DFT results

| Compound | System | Theory | Remark | Minimum interatomic distance between O of the adsorbed molecule and Cu of the substrate surface [Å] | Minimum interatomic distance between H of the adsorbed molecule and O of the substrate surface [Å] | net charge of the adsorbed molecule by Bader charge analysis [e] |
|---|---|---|---|---|---|---|
| bare Cu(111) | H2O adsorbed on a full inhibitor layer of butylphosphonic acid (bound by BuPO3H2 → PC4H10O3* + ½ H2; 5.4 per nm²), 1.48 nm² cell | r2SCAN+rVV10 | includes a rearrangement of the surface | 1.99 | 1.62 | 0.05 |